## Mg3SSe2 [No. 156]
GGA-PBEsol results
hole conductivity effective mass (directional harmonic mean): 0.576 m_0
modulus of rigidity (Hill average): 15.88 GPa
Hill-averaged Young's modulus: 43.14 GPa
elastic modulus C11: 77.35 GPa
elastic modulus C12: 39.63 GPa

## Ba3ZrHf2O9 [P4/mmm]
r²SCAN+rVV10 results
remark: doubtful
hole conductivity effective mass (directional harmonic mean): 1.264 m_0

## Al2As7B3Ga2 [No. 119]
GGA-PBEsol results
hole conductivity effective mass (directional harmonic mean): 0.188 m_0

## O5TaV [No. 10], at 15 GPa
LDA results
hole conductivity effective mass (directional harmonic mean): 2.019 m_0

## AgCl2Cu [No. 160]
MS2 results
hole conductivity effective mass (directional harmonic mean): 1.008 m_0

## TiSiC2 [R3m]
GGA-PBEsol results
hole conductivity effective mass (directional harmonic mean): 1.370 m_0
modulus of rigidity (Hill average): 64.50 GPa
Hill-averaged Young's modulus: 173.7 GPa
elastic modulus C11: 348.7 GPa
elastic modulus C12: 112.8 GPa

## GeHfO6Zn2 [No. 146], at 4 GPa
GGA-PBEsol results
remark: doubtful
hole conductivity effective mass (directional harmonic mean): 3.503 m_0

## Al6As3P2Sb [No. 8], [001] axis strained uniaxially by +1.6%
r²SCAN results
hole conductivity effective mass (directional harmonic mean): 0.321 m_0
E_strain: 2.691 meV atom⁻¹
σ_uniaxial (tensile > 0): 2.330 GPa

## Ge3N8Si3 [No. 6]
LDA results
hole conductivity effective mass (directional harmonic mean): 1.136 m_0

## Mg2O6SnZr [No. 123]
SCAN results
remark: doubtful
hole conductivity effective mass (directional harmonic mean): 1.599 m_0

## AsNaSe2 [No. 166]
GGA-PBEsol results
remark: doubtful
hole conductivity effective mass (directional harmonic mean): 0.846 m_0

## LT-GePtTi, +1.6% (001) biaxial strain
PBE+SOC results
hole conductivity effective mass (directional harmonic mean): 0.653 m_0

## 10H-zinc monosulfide [No. 186], [11-20] axis strained by -1.5%, remaining dimensions unchanged
r²SCAN results
hole conductivity effective mass (directional harmonic mean): 0.497 m_0
lab value: unstrained ZnS (phase not stated): hole mass 0.57 m_e (weighted average)

## BaPbTi2O6 [Pmm2], on the lattice of BaPbZr2O6
PBE+U results
remark: doubtful
hole conductivity effective mass (directional harmonic mean): 1.642 m_0

## Mo3O12W [No. 6], +4.5% (001) biaxial strain
rev-vdW-DF2 results
hole conductivity effective mass (directional harmonic mean): 2.383 m_0
E_strain: 33.33 meV atom⁻¹
avg. in-plane stress (+ = tension): 8.470 GPa

## Al4InN5 [No. 166], -2.25% equibiaxial strain in (0001), other strain components zero
GGA-PBEsol results
hole conductivity effective mass (directional harmonic mean): 0.653 m_0
E_strain: 19.94 meV atom⁻¹
avg. in-plane stress (+ = tension): -16.06 GPa